Cu(100) slab, initially bare, with F surface coverage of 1.0 atoms per square nanometre, lateral cell area of 1.01 nm² / r2SCAN+rVV10 (remark: from a provisional projection) / mean F-Cu ICOHP for added fluorine bonded to 2 Cu: -1.51 eV / ICOBI_avg (F–Cu) for added F with 2 F–Cu bonds: 0.16